Task: estimate the hybrid DFT (HSE06) result for OsRuTe2Se2 [C2, No. 5] (remark: doubtful: it includes the strain energy of another functional's geometry).
Answer: energy of mixing from OsTeSe and RuTeSe in the P2/m structure 0.132 meV/atom